First-principles data

Within r2SCAN+U, V6PtHgBa10O24 [P-6] is found to have a D_calc of 5.17 g/cm^3 and an energy relative to the most stable decomposition products of 78 meV atom⁻¹.
Cu7S3Cl4 [I-4m2] was studied in DFT (r2SCAN), where its D_calc equals 4.34 g/cm^3, its energy relative to the most stable decomposition products equals 7 meV atom⁻¹, its energy of cohesion equals 3.43 eV atom⁻¹ and its N(E_F) equals 0.48 per eV per atom.
Within r2SCAN+rVV10, ScTe [P-6m2] is found to have a D_calc of 5.66 g/cm^3, an energy relative to the most stable decomposition products of 57 meV atom⁻¹, an energy of cohesion of 4.66 eV atom⁻¹ and a N(E_F) of 0.32 per eV per atom. When ScTe (hexagonal, P63/mmc) is measured, the density is 5.65 g/cm³ (298 K).
CoSc2Ta3O6F12 [P-3] was studied in r2SCAN+rVV10, where its D_calc equals 5.12 g/cm^3, its energy relative to the most stable decomposition products equals 48 meV atom⁻¹ and its energy of cohesion equals 6.15 eV atom⁻¹.